Relaxed structures from a DFT study of Fe on Si's site at the Si core of the 90° Shockley partial in SiC (F-43m)

They can include metastable forms and reference structures, such as a clean host or a free molecule. Learned potentials proposed many of the starting structures, and made any amorphous part.

The defect in the dipole's cell (C288FeSi287, charge -2, net moment 2.1 μB), relaxed in r2SCAN:
576
Lattice="15.0888 -15.1411 0.0158 16.9147 15.1411 -0.0209 0 0 12.3218" pbc="T T T"
C 8.442 -7.882 0.015
Si 15.607 -7.253 0.005
C 15.642 -5.365 0.004
C 20.925 -5.38 0.006
Si 22.696 -4.785 0.023
Si 6.6 -4.698 0.004
Si 17.428 -4.733 0.003
C 22.75 -2.898 0.024
C 27.846 -2.915 0.007
C 17.534 -2.845 0
Si 2.883 -2.195 0.007
C 2.635 -0.306 0.017
C 7.772 -0.346 0.035
Si 6.081 0.367 0.043
C 16.278 2.212 -0.003
C 27.269 2.158 0.004
C 5.879 2.26 0.002
C 11.076 2.353 0
Si 18.078 2.842 -0.006
Si 29.046 2.831 -0.008
Si 12.823 2.898 0.003
C 18.155 4.735 0
C 23.55 4.683 0.028
C 12.871 4.768 0.008
Si 25.351 5.334 0.003
Si 9.344 5.389 -0.009
Si 14.631 5.377 0.004
Si 19.95 5.354 0.004
C 9.341 7.248 0.001
C 14.639 7.258 0.006
C 19.966 7.253 0.001
Si 11.104 7.853 0.02
Si 16.402 7.888 0
Si 21.756 7.887 0.005
C 11.082 9.718 0.048
C 16.365 9.777 -0.005
C 21.729 9.785 -0.005
Si 12.827 10.356 0.005
Si 18.13 10.411 -0.009
C 18.034 12.301 -0.017
Si 10.886 0.508 0.133
Si 23.541 2.758 0.064
Si 24.519 -2.322 0.171
C 25.056 -0.498 0.605
Si 8.803 0.511 1.225
C 26.592 -0.492 1.315
C 13.055 -12.935 1.544
Si 14.819 -12.295 1.547
C 14.74 -10.406 1.547
C 20.03 -10.362 1.535
Si 11.131 -9.801 1.55
Si 16.509 -9.771 1.546
C 11.129 -7.887 1.545
C 16.491 -7.885 1.545
C 21.773 -7.874 1.543
Si 12.928 -7.25 1.546
Si 18.262 -7.251 1.543
C 12.963 -5.352 1.545
C 18.289 -5.37 1.543
C 7.55 -5.299 1.544
Si 20.062 -4.751 1.546
Si 9.371 -4.66 1.512
Si 14.768 -4.727 1.544
C 20.145 -2.867 1.54
C 14.875 -2.837 1.545
C 9.419 -2.747 1.461
Si 11.334 -2.152 1.526
Si 16.69 -2.203 1.538
C 22.169 -0.38 1.49
C 16.933 -0.317 1.523
Si 18.756 0.312 1.496
Si 30.179 0.313 1.507
C 3.259 2.232 1.535
C 13.652 2.221 1.542
C 18.961 2.201 1.528
C 8.453 2.332 1.488
Si 15.427 2.848 1.541
Si 20.792 2.806 1.533
Si 4.986 2.907 1.517
Si 10.203 2.948 1.53
C 15.499 4.738 1.543
C 20.848 4.711 1.542
C 26.244 4.666 1.537
C 10.223 4.801 1.543
Si 6.698 5.408 1.512
Si 11.991 5.381 1.546
Si 17.277 5.367 1.541
C 17.292 7.261 1.541
C 22.668 7.252 1.548
Si 13.749 7.873 1.547
Si 19.073 7.891 1.539
C 13.715 9.752 1.548
C 19.041 9.787 1.534
Si 15.464 10.396 1.536
Si 20.823 10.432 1.532
C 15.372 12.282 1.522
Si 17.112 12.931 1.52
C 16.894 14.823 1.511
Si 23.544 -7.29 1.552
Si 7.545 -7.228 1.557
C 23.54 -5.441 1.561
Si 25.289 -4.836 1.626
C 3.823 -2.814 1.553
Si 21.918 -2.27 1.554
Si 26.964 -2.328 1.554
Si 5.612 -2.132 1.555
C 5.291 -0.251 1.615
C 11.751 -0.297 1.582
Si 3.475 0.344 1.565
Si 13.495 0.328 1.555
Si 26.268 2.729 1.551
Si 22.654 5.331 1.567
C 11.991 7.247 1.558
C 25.262 -2.992 1.715
C 24.383 2.109 1.656
Si 23.916 0.234 1.868
C 9.128 -0.273 2.932
Si 8.614 -2.098 3.023
C 29.282 -0.335 3.008
Si 21.334 0.271 3.019
Si 27.403 0.266 2.962
Si 7.58 2.955 3.019
C 7.578 4.811 3.05
C 15.714 -12.926 3.089
Si 17.466 -12.285 3.092
C 12.051 -10.423 3.087
C 17.395 -10.401 3.088
Si 13.836 -9.78 3.087
Si 19.151 -9.758 3.083
C 8.443 -7.886 3.094
C 13.822 -7.887 3.085
C 19.13 -7.886 3.085
Si 15.607 -7.254 3.085
Si 20.893 -7.269 3.083
Si 10.238 -7.231 3.084
C 15.642 -5.366 3.084
C 20.9 -5.412 3.087
C 10.259 -5.31 3.072
Si 22.665 -4.842 3.093
Si 12.08 -4.703 3.086
Si 17.427 -4.733 3.083
Si 6.656 -4.632 3.087
C 22.673 -3.016 3.09
C 27.848 -2.901 3.101
C 12.166 -2.806 3.095
C 17.53 -2.848 3.08
C 6.648 -2.663 3.083
Si 2.867 -2.197 3.084
Si 14.022 -2.19 3.09
Si 19.318 -2.222 3.077
C 2.611 -0.307 3.087
C 14.3 -0.308 3.107
C 19.542 -0.333 3.056
Si 0.821 0.323 3.07
Si 10.884 0.349 3.099
Si 16.102 0.322 3.083
C 11.024 2.242 3.065
C 16.29 2.213 3.078
C 21.658 2.159 3.096
C 27.244 2.163 3.063
C 5.822 2.357 3.07
Si 18.087 2.841 3.073
Si 29.034 2.82 3.059
Si 12.796 2.854 3.078
C 12.851 4.738 3.085
C 18.162 4.737 3.078
C 23.547 4.682 3.127
Si 25.352 5.329 3.085
Si 9.343 5.402 3.076
Si 14.621 5.362 3.083
Si 19.958 5.359 3.082
C 14.631 7.246 3.085
C 9.338 7.257 3.084
C 19.978 7.266 3.079
Si 11.107 7.848 3.103
Si 16.398 7.882 3.08
Si 21.773 7.907 3.083
C 11.09 9.702 3.13
C 16.36 9.771 3.076
C 21.764 9.83 3.073
Si 12.826 10.359 3.094
Si 18.125 10.407 3.072
C 18.024 12.295 3.062
Si 14.466 12.917 3.054
Si 6.01 0.502 3.198
Si 23.53 2.759 3.185
Si 24.353 -2.346 3.268
C 23.844 -0.513 3.731
Si 8.106 0.512 4.239
C 22.302 -0.5 4.404
C 26.735 -0.38 4.547
C 13.039 -12.938 4.622
Si 14.811 -12.3 4.628
C 14.735 -10.41 4.629
C 20.03 -10.362 4.633
Si 11.15 -9.781 4.629
Si 16.506 -9.773 4.629
C 11.14 -7.877 4.623
C 16.487 -7.888 4.627
C 21.775 -7.875 4.624
Si 18.258 -7.254 4.626
Si 23.545 -7.281 4.639
Si 7.545 -7.231 4.634
Si 12.934 -7.247 4.625
C 12.969 -5.352 4.623
C 18.284 -5.376 4.626
C 23.542 -5.425 4.646
C 7.55 -5.302 4.628
Si 20.056 -4.764 4.625
Si 9.368 -4.663 4.622
Si 14.772 -4.727 4.625
C 20.131 -2.89 4.622
C 3.806 -2.831 4.619
C 14.881 -2.841 4.626
C 9.406 -2.738 4.621
Si 21.901 -2.326 4.612
Si 26.958 -2.272 4.631
Si 16.692 -2.203 4.622
Si 5.578 -2.143 4.618
C 16.935 -0.318 4.623
Si 3.419 0.334 4.64
Si 13.446 0.338 4.647
Si 18.736 0.316 4.604
Si 30.154 0.31 4.571
C 3.254 2.229 4.621
C 13.645 2.223 4.622
C 18.95 2.206 4.617
C 8.438 2.324 4.551
Si 15.427 2.846 4.618
Si 20.773 2.82 4.621
Si 26.338 2.808 4.636
Si 4.982 2.909 4.621
Si 10.197 2.902 4.599
C 15.497 4.737 4.622
C 20.841 4.722 4.626
C 26.28 4.71 4.62
C 10.216 4.771 4.61
Si 22.647 5.342 4.647
Si 6.699 5.405 4.598
Si 11.985 5.37 4.627
Si 17.277 5.364 4.619
C 11.987 7.238 4.639
C 17.291 7.257 4.619
C 22.665 7.259 4.628
Si 13.748 7.867 4.627
Si 19.071 7.887 4.619
C 13.716 9.743 4.627
C 19.037 9.781 4.611
Si 15.462 10.396 4.615
Si 20.817 10.423 4.61
C 15.369 12.287 4.601
Si 17.11 12.932 4.6
C 16.887 14.825 4.584
Si 25.298 -4.825 4.684
C 25.277 -2.973 4.74
Si 11.301 -2.151 4.652
C 5.16 -0.281 4.67
C 11.605 -0.27 4.69
C 24.557 2.142 4.741
Si 24.987 0.261 4.953
C 7.809 -0.292 5.924
Si 21.507 0.261 6.049
Si 8.32 -2.141 6.091
C 19.632 -0.337 6.103
C 29.362 -0.339 6.127
Si 27.567 0.264 6.081
C 21.689 2.159 6.138
C 5.879 2.252 6.141
Si 7.594 2.939 6.105
C 7.578 4.796 6.128
C 18.03 12.299 6.143
Si 14.471 12.908 6.143
C 15.713 -12.927 6.171
Si 17.466 -12.287 6.175
C 12.055 -10.416 6.171
C 17.397 -10.399 6.171
Si 13.837 -9.777 6.171
Si 19.153 -9.748 6.169
C 8.443 -7.885 6.175
C 13.822 -7.884 6.168
C 19.137 -7.873 6.168
Si 15.607 -7.252 6.168
Si 20.906 -7.255 6.167
Si 10.241 -7.24 6.163
C 15.642 -5.364 6.167
C 20.924 -5.38 6.169
C 10.27 -5.333 6.151
Si 22.696 -4.785 6.185
Si 6.602 -4.698 6.167
Si 12.086 -4.711 6.164
Si 17.428 -4.733 6.166
C 22.75 -2.898 6.185
C 27.845 -2.916 6.168
C 6.522 -2.81 6.156
C 12.188 -2.821 6.168
C 17.534 -2.845 6.163
Si 2.876 -2.197 6.168
Si 14.026 -2.197 6.167
Si 19.33 -2.219 6.154
C 2.619 -0.309 6.192
C 14.288 -0.313 6.173
Si 0.816 0.321 6.164
Si 16.087 0.322 6.157
Si 6.05 0.354 6.165
C 16.28 2.212 6.161
C 27.268 2.158 6.166
C 11.081 2.353 6.151
Si 18.079 2.842 6.156
Si 23.541 2.757 6.225
Si 29.045 2.831 6.155
Si 12.829 2.9 6.161
C 18.155 4.735 6.162
C 23.549 4.682 6.188
C 12.871 4.768 6.167
Si 25.351 5.332 6.164
Si 9.345 5.388 6.15
Si 14.632 5.377 6.164
Si 19.95 5.354 6.165
C 9.339 7.245 6.159
C 14.638 7.257 6.167
C 19.967 7.253 6.162
Si 11.103 7.852 6.181
Si 16.402 7.888 6.16
Si 21.757 7.887 6.166
C 11.081 9.717 6.208
C 16.363 9.776 6.156
C 21.73 9.788 6.154
Si 12.826 10.355 6.166
Si 18.128 10.409 6.151
Si 24.519 -2.322 6.332
Si 10.917 0.503 6.275
C 25.056 -0.498 6.766
Si 8.81 0.509 7.256
C 26.591 -0.493 7.476
C 9.39 -2.745 7.614
C 8.461 2.322 7.611
C 13.055 -12.935 7.707
Si 14.82 -12.295 7.712
C 14.74 -10.407 7.71
C 20.038 -10.379 7.698
Si 11.131 -9.802 7.712
Si 16.509 -9.772 7.71
C 11.129 -7.887 7.708
C 16.491 -7.886 7.708
C 21.776 -7.886 7.702
Si 12.928 -7.251 7.709
Si 18.262 -7.252 7.708
Si 23.545 -7.295 7.714
Si 7.544 -7.233 7.716
C 12.963 -5.353 7.709
C 18.29 -5.37 7.706
C 23.54 -5.444 7.721
C 7.546 -5.309 7.702
Si 20.063 -4.752 7.709
Si 9.361 -4.662 7.669
Si 14.768 -4.728 7.708
C 20.146 -2.868 7.701
C 3.819 -2.819 7.71
C 14.874 -2.838 7.71
Si 21.919 -2.271 7.715
Si 26.963 -2.329 7.715
Si 5.607 -2.16 7.718
Si 16.689 -2.204 7.702
Si 11.313 -2.145 7.691
C 22.169 -0.38 7.651
C 16.934 -0.318 7.689
Si 3.496 0.338 7.724
Si 13.477 0.33 7.726
Si 18.755 0.311 7.66
Si 30.178 0.312 7.672
C 3.273 2.225 7.695
C 13.645 2.223 7.705
C 18.961 2.201 7.69
Si 26.268 2.729 7.712
Si 15.423 2.848 7.703
Si 20.792 2.805 7.694
Si 5.007 2.886 7.684
Si 10.203 2.951 7.683
C 15.497 4.738 7.704
C 20.847 4.71 7.703
C 26.244 4.666 7.699
C 10.223 4.802 7.699
Si 22.653 5.329 7.727
Si 6.706 5.392 7.679
Si 11.99 5.382 7.707
Si 17.275 5.366 7.702
C 11.99 7.247 7.718
C 22.666 7.25 7.708
C 17.291 7.26 7.701
Si 13.749 7.873 7.708
Si 19.071 7.889 7.7
C 13.714 9.752 7.709
C 19.039 9.785 7.694
Si 15.464 10.396 7.697
Si 20.82 10.426 7.693
C 15.372 12.282 7.684
Si 17.112 12.931 7.683
C 16.893 14.822 7.68
Si 25.289 -4.838 7.787
C 5.345 -0.272 7.763
C 11.72 -0.286 7.758
C 24.383 2.108 7.817
C 25.262 -2.994 7.876
Si 23.916 0.234 8.029
C 9.014 -0.273 8.924
Si 27.402 0.266 9.124
C 15.723 -12.927 9.249
C 12.051 -10.422 9.249
C 17.4 -10.405 9.249
Si 13.835 -9.78 9.248
Si 19.159 -9.768 9.245
C 13.822 -7.888 9.247
C 19.133 -7.893 9.245
Si 15.606 -7.255 9.247
Si 20.897 -7.277 9.244
Si 10.235 -7.226 9.245
C 15.643 -5.367 9.246
C 20.901 -5.417 9.247
C 10.252 -5.302 9.232
Si 12.074 -4.698 9.247
Si 17.427 -4.734 9.245
Si 6.646 -4.648 9.245
C 17.531 -2.849 9.242
C 6.626 -2.707 9.235
Si 2.875 -2.2 9.248
Si 19.319 -2.222 9.239
Si 8.548 -2.075 9.181
C 2.64 -0.309 9.249
C 19.544 -0.334 9.218
C 29.28 -0.336 9.171
Si 0.836 0.323 9.232
Si 16.094 0.321 9.246
Si 21.335 0.27 9.18
C 16.284 2.212 9.24
C 27.244 2.164 9.225
C 5.861 2.306 9.226
C 11.009 2.26 9.225
Si 18.084 2.839 9.234
Si 29.034 2.821 9.221
Si 7.622 2.896 9.213
Si 12.782 2.858 9.24
C 12.849 4.742 9.246
C 18.159 4.735 9.239
C 7.586 4.782 9.205
Si 25.351 5.329 9.246
Si 9.343 5.393 9.241
Si 14.619 5.363 9.244
Si 19.955 5.356 9.243
C 14.631 7.247 9.246
C 9.338 7.253 9.245
C 19.975 7.262 9.24
Si 16.397 7.882 9.241
Si 21.769 7.901 9.244
C 16.361 9.772 9.237
C 21.756 9.819 9.234
Si 18.126 10.407 9.233
C 18.029 12.297 9.223
Si 14.466 12.917 9.216
Si 17.478 -12.289 9.253
C 8.441 -7.886 9.255
Si 22.666 -4.845 9.254
C 22.673 -3.018 9.251
C 27.848 -2.902 9.263
C 12.154 -2.802 9.256
Si 14.013 -2.19 9.251
C 14.285 -0.308 9.271
Si 10.79 0.381 9.252
Si 6.111 0.456 9.344
C 21.658 2.158 9.257
Si 23.53 2.759 9.346
C 23.546 4.682 9.288
Si 11.107 7.846 9.265
C 11.09 9.701 9.291
Si 12.826 10.358 9.255
Si 24.353 -2.347 9.429
C 23.844 -0.513 9.892
Fe 8.154 0.349 10.503
C 22.303 -0.501 10.565
C 26.734 -0.38 10.708
Si 30.157 0.31 10.729
C 8.451 2.354 10.749
C 16.893 14.824 10.741
C 13.041 -12.938 10.782
Si 14.814 -12.3 10.787
C 14.736 -10.41 10.789
C 20.041 -10.378 10.789
Si 11.149 -9.778 10.79
Si 16.507 -9.774 10.787
C 11.138 -7.874 10.783
C 16.488 -7.889 10.787
C 21.779 -7.884 10.784
Si 18.259 -7.256 10.784
Si 23.546 -7.285 10.8
Si 7.544 -7.231 10.795
Si 12.933 -7.245 10.785
C 12.967 -5.351 10.781
C 18.285 -5.377 10.785
C 23.543 -5.427 10.807
C 7.546 -5.306 10.787
Si 20.057 -4.766 10.784
Si 25.298 -4.826 10.846
Si 14.77 -4.727 10.785
Si 9.356 -4.648 10.78
C 20.132 -2.892 10.782
C 3.814 -2.829 10.782
C 14.88 -2.842 10.783
C 9.383 -2.716 10.779
Si 21.901 -2.327 10.773
Si 26.958 -2.272 10.793
Si 5.597 -2.154 10.779
Si 16.691 -2.204 10.781
Si 11.273 -2.144 10.807
C 5.237 -0.282 10.827
C 11.542 -0.259 10.842
C 16.934 -0.319 10.781
Si 3.462 0.339 10.795
Si 13.413 0.341 10.801
Si 18.735 0.315 10.764
C 3.272 2.228 10.779
C 13.633 2.224 10.782
C 18.949 2.206 10.778
Si 15.419 2.845 10.778
Si 20.772 2.82 10.781
Si 26.338 2.809 10.797
Si 5.012 2.886 10.782
Si 10.177 2.911 10.773
C 15.494 4.736 10.783
C 20.84 4.72 10.787
C 26.279 4.711 10.782
C 10.227 4.785 10.777
Si 22.646 5.341 10.809
Si 6.712 5.388 10.758
Si 11.986 5.376 10.79
Si 17.275 5.364 10.78
C 11.992 7.244 10.801
C 17.29 7.257 10.78
C 22.664 7.257 10.79
Si 13.75 7.869 10.788
Si 19.071 7.886 10.78
C 13.718 9.745 10.789
C 19.038 9.781 10.773
Si 15.464 10.398 10.776
Si 20.819 10.422 10.773
C 15.371 12.288 10.762
Si 17.114 12.932 10.761
C 25.277 -2.973 10.901
C 24.557 2.142 10.902
Si 24.987 0.26 11.114
Si 21.507 0.261 12.21
Si 27.568 0.265 12.241
C 15.716 -12.927 12.328
Si 17.469 -12.286 12.33
C 12.055 -10.415 12.331
C 17.399 -10.399 12.327
Si 13.838 -9.776 12.33
Si 19.156 -9.749 12.321
C 13.822 -7.883 12.327
C 19.138 -7.873 12.323
Si 20.907 -7.256 12.323
Si 10.239 -7.235 12.323
C 10.267 -5.325 12.308
Si 12.085 -4.709 12.32
C 6.518 -2.82 12.318
C 12.187 -2.819 12.316
Si 14.024 -2.196 12.321
Si 19.33 -2.219 12.313
Si 8.31 -2.122 12.289
C 14.283 -0.312 12.318
C 19.632 -0.337 12.263
C 29.362 -0.338 12.285
Si 0.825 0.322 12.316
Si 16.085 0.323 12.31
C 21.689 2.159 12.298
Si 7.605 2.93 12.261
C 7.578 4.8 12.307
Si 14.472 12.909 12.303
